PBEsol on r²SCAN geometries run on gallium nitride (GaN) [P6_3mc, hexagonal], sulfur at a substitutional nitrogen site at the extrinsic stacking fault on the (0001) plane, defect charge of +1 (remark: not checked against measurements) finished: segregation energy (on the site nearest the fault plane, negative if bound, from the side of the polar fault on which the guest's energy is lower) = 0.146 eV, segregation energy (on the lowest site near the fault, negative if bound, from the side of the polar fault on which the guest's energy is lower) = -0.002 eV
BEEF-vdW on rescaled rev-vdW-DF2 geometries run on substitutional Ge at the Ir site 0.8 Å below the Si-terminated IrSi(011) surface, lattice parameters b < a < c, Ge moves off the lattice site on relaxation (remark: the same calculation in rev-vdW-DF2 missed its lab check on pure metals; metastable, as the impurity lies lower away from the site; reference state: a whole plane shifted sideways, so it may depend on the slab's size) finished: segregation energy (from the like site 3.5 Å deep, negative if this site is favored) = -1.13 eV
HSE06 on r²SCAN geometries run on indium nitride (InN) [P6_3mc, hexagonal], antimony on an indium site at an I2-type (0001) stacking fault, defect charge of 0 (remark: not checked against measurements; the reference site may not be converged; the charge may not stay on the guest) finished: segregation energy (on the site nearest the fault plane, negative if bound) = -0.016 eV, segregation energy (on the lowest site near the fault, negative if bound) = -0.130 eV
r2SCAN run on Zr [P63/mmc], Cu on Zr's site at the I2 stacking fault on (0001) (remark: not checked against measurements) finished: segregation energy (on the site nearest the fault plane, negative if bound) = -0.014 eV, segregation energy (on the lowest site near the fault, negative if bound) = -0.154 eV
RPBE on r²SCAN geometries run on copper (Cu) [Fm-3m, cubic], Mg replacing Cu at the peak of the γ-surface path for a 1/2[1-10] displacement on (110) (remark: not checked against measurements) finished: segregation energy (on the site nearest the fault plane, negative if bound) = -0.083 eV, segregation energy (on the lowest site near the fault, negative if bound) = -0.102 eV
r2SCAN run on aluminum nitride (AlN) [P6_3mc, hexagonal], gallium on an aluminum site at an I1-type (0001) stacking fault, defect charge of 0 (remark: not checked against measurements) finished: segregation energy (on the site nearest the fault plane, negative if bound) = -0.024 eV, segregation energy (on the lowest site near the fault, negative if bound) = -0.057 eV, change in the fault energy per 1% of sites (estimated for a dilute random solution) = -1.1 mJ/m²
r²SCAN (VASP) run on gallium arsenide (GaAs) [F-43m, cubic], C_Ga at the (110) APB, after in-plane rigid-body translation from the ideal configuration, in the +1 charge state (remark: not checked against measurements; the reference site may not be converged) finished: segregation energy (on the site nearest the fault plane, negative if bound) = -0.837 eV
PBEsol on rescaled r²SCAN geometries (VASP) run on Si [P63/mmc], interstitial Na at the I3 (T2) stacking fault on (0001), charge +1 (remark: not checked against measurements) finished: segregation energy (on the lowest site in or beside the fault, negative if bound) = 0.009 eV
PBEsol on r²SCAN geometries run on ruthenium aluminide (RuAl) [Pm-3m, cubic], Ge_Al at the (112) APB, 1/2[11-1] shift, after a sideways translation away from the ideal geometry (remark: not checked against measurements) finished: segregation energy (on the site nearest the fault plane, negative if bound) = 0.117 eV
PBEsol on r²SCAN geometries run on silicon carbide (SiC) [P6_3mc, hexagonal], substitutional S on the C site at the (4,2) single Shockley stacking fault on the (0001) plane, 6H stacking, Zhdanov indices ordered towards the Si face, total charge 0 e (remark: not checked against measurements; the charge may not stay on the guest; a lower structure may be missing) finished: segregation energy (on the site nearest the fault plane, negative if bound) = -0.056 eV, segregation energy (on the lowest site near the fault, negative if bound) = -0.391 eV
r²SCAN (VASP) run on indium antimonide (InSb) [F-43m, cubic], Te_Sb at the ISF on the (111) plane, defect charge of +1 (remark: not checked against measurements; uncertain by about 0.005 eV from the potential step across the fault) finished: segregation energy (on the site nearest the fault plane, negative if bound, from the side of the polar fault on which the guest's energy is lower) = -0.023 eV
BEEF-vdW on rescaled rev-vdW-DF2 geometries run on one tungsten atom incorporated on the cobalt sublattice of CoSi at 0.9 Å below the Co/Si-terminated (100) face (remark: the same calculation in rev-vdW-DF2 missed its lab check on pure metals) finished: segregation energy (from the like site 4.3 Å deep, negative if this site is favored) = -0.81 eV